{"compound": "CmPdCuSi2", "space_group": "#119", "method": "r2SCAN meta-GGA", "Si–Si nearest-neighbor distance [Å]": 2.35, "Cu–Si nearest-neighbor distance [Å]": 2.44, "Pd–Si nearest-neighbor distance [Å]": 2.44, "Cm–Si nearest-neighbor distance [Å]": 3.11}
{"compound": "CaScPd2Al4", "space_group": "#38", "method": "r2SCAN meta-GGA", "Pd–Al nearest-neighbor distance [Å]": 2.53, "Sc–Pd nearest-neighbor distance [Å]": 2.76, "Ca–Pd nearest-neighbor distance [Å]": 2.77}